Computed values

Q: What does DFT-r2SCAN give for Be₃Pt₂Sc (space group P6/mmm, No. 191)?
A: The energy of formation is -0.79 eV/atom.

Task: estimate the DFT-r2SCAN result for Heusler InMgPd₂.
Answer: energy of formation -0.70 eV/atom

Task: estimate the DFT-PBE result for Cs₃Fe₃O₁₂Se₂ (space group C2, No. 5).
Answer: energy of formation -1.26 eV/atom

Task: estimate the DFT-r2SCAN result for YRh3In2 (space group P-3m1) (no spin).
Answer: energy of formation -0.71 eV/atom

Task: estimate the DFT-r2SCAN result for BiMn₂Sb (space group P3̄m1, No. 164).
Answer: energy of formation -0.13 eV/atom

Q: What does DFT-HSE06 give for alpha-manganese selenide (space group Fm3̄m, No. 225)?
A: The energy of formation is -1.03 eV/atom.
When it is measured, the formation enthalpy is -155.6 kJ/mol (cubic, 298 K).

Task: estimate the DFT-r2SCAN result for Al₃ErGaMo₂ (space group Fmm2, No. 42).
Answer: energy of formation -0.43 eV/atom

Task: estimate the DFT-r2SCAN result for F₃InK (space group Fm3̄m, No. 225).
Answer: energy of formation -2.64 eV/atom

Task: estimate the DFT-PBEsol result for C₄ScV₄ (space group I4/m, No. 87).
Answer: energy of formation -0.64 eV/atom

Task: estimate the DFT-HSE06 result for ScGa3P4 (space group P-43m).
Answer: energy of formation -0.59 eV/atom

Q: What does DFT-PBE give for AlB₄Cr₄ (space group Immm, No. 71)?
A: The energy of formation is -0.51 eV/atom.

Q: What does DFT-PBE give for Be₃Cu₂S₄ (space group P4̄3m, No. 215)?
A: The energy of formation is -0.58 eV/atom.

Task: estimate the DFT-PBE result for B₄Co₂EuNi₂ (space group P4̄, No. 81).
Answer: energy of formation -0.39 eV/atom

Task: estimate the DFT-r2SCAN result for Ni₂ScSi₄Y (space group Pmma, No. 51).
Answer: energy of formation -0.81 eV/atom

Q: What does DFT-r2SCAN give for BRu₄SiTi₂ (space group P4/mmm, No. 123)?
A: The energy of formation is -0.59 eV/atom.

Task: estimate the DFT-r2SCAN result for ThCo2Al2 (space group I4/mmm).
Answer: energy of formation -0.33 eV/atom

Q: What does r²SCAN+U give for CoCs₂F₆Na (space group R3̄m, No. 166)?
A: The energy of formation is -2.76 eV/atom.

Q: What does DFT-r2SCAN give for As₂Mn₂Na (space group P4/nmm, No. 129)?
A: The energy of formation is -0.46 eV/atom.

Task: estimate the r²SCAN+U result for AgCsMnO₃ (space group P2₁/m, No. 11).
Answer: energy of formation -1.45 eV/atom

Q: What does r²SCANh give for AlIrTiZn (space group F4̄3m, No. 216)?
A: The energy of formation is -0.81 eV/atom.

Task: estimate the DFT-PBE result for Ca2PdAg (space group Fm-3m).
Answer: energy of formation -0.50 eV/atom

Q: What does DFT-r2SCAN give for AsCuPtS₃ (space group P2₁, No. 4)?
A: The energy of formation is -0.30 eV/atom.

Task: estimate the DFT-r2SCAN result for Be₂H₇LiMg (space group C2, No. 5).
Answer: energy of formation -0.21 eV/atom

Task: estimate the rev-vdW-DF2 result for Mg(OH)₂·H₂O (space group P1, No. 1).
Answer: energy of formation -1.49 eV/atom

Task: estimate the r²SCAN+rVV10 result for Br₂Pt₂S (space group Pmmm, No. 47).
Answer: energy of formation -0.36 eV/atom

Task: estimate the DFT-r2SCAN result for thallium bismuth telluride (space group R3̄m, No. 166).
Answer: energy of formation -0.36 eV/atom

Q: What does DFT-r2SCAN give for CuPd₂Pt (space group Imma, No. 74)?
A: The energy of formation is -0.08 eV/atom.

Q: What does DFT-r2SCAN give for LiNi2Sn (space group F-43m)?
A: The energy of formation is -0.15 eV/atom.

Q: What does DFT-PBE give for CFe₂SiSm (space group Cmcm, No. 63) (without spin polarization)?
A: The energy of formation is -0.47 eV/atom.

Task: estimate the r²SCAN+rVV10 result for Ta₂TcTi (space group P4mm, No. 99).
Answer: energy of formation -0.27 eV/atom

Q: What does r²SCAN+U give for CoF₆KSr (space group Cm, No. 8)?
A: The energy of formation is -3.07 eV/atom.

Q: What does r²SCAN+rVV10 give for H₆HfNa₂O₆ (space group R3̄, No. 148)?
A: The energy of formation is -1.80 eV/atom.